First-principles data

Compound  Case  Method  Remark  Lower limit of log10 of the uptake rate on Cu(111) over that on methoxylated cristobalite (150 °C)  Lower limit of log10 of the uptake rate on Cu(111) over that on methoxylated cristobalite (250 °C)  Lower limit of log10 of the uptake rate on Cu(111) over that on methoxylated cristobalite (350 °C)  Upper limit of log10 of the uptake rate on Cu(111) over that on methoxylated cristobalite (150 °C)  Upper limit of log10 of the uptake rate on Cu(111) over that on methoxylated cristobalite (250 °C)  Upper limit of log10 of the uptake rate on Cu(111) over that on methoxylated cristobalite (350 °C)
bare Cu(111) versus α-cristobalite SiO2(101) with 4.9 OCH3 per nm²  initial uptake of HfCl4 with no inhibitor, precursor partial pressure 10 Pa  transition-state theory on rev-vdW-DF2//r2SCAN+rVV10 (no better than guessing on published processes)  this method missed its lab check on sticking probabilities; first steps on ideal surfaces, not a film's selectivity; the limits are for a further step that takes 1 s or no time; this approach missed its lab check on selectivity; uptake on methoxylated cristobalite may be too high  4.8  1.9  0.0  28.5  26.6  25.3